| compound | theory | transition-state C–H bond length for the bond being broken [Å] | magnitude of the imaginary frequency at the transition state in the rigid-slab approximation [cm-1] | net QTAIM charge on the adsorbate in the transition state [e] | ZPE correction to E_a,fwd [eV] |
|---|---|---|---|---|---|
| *CHCCHCCCHCHO → *CHCCHCCCHCO + *H over Ru(10-11) | rev-vdW-DF2 | 1.44 | 670 | -1.52 | -0.15 |
| the reaction cyclo[CH2CHCHCHCHCH]* → C6H6* + H* on Ir(111) | rev-vdW-DF2 | 1.50 | 803 | -0.04 | -0.13 |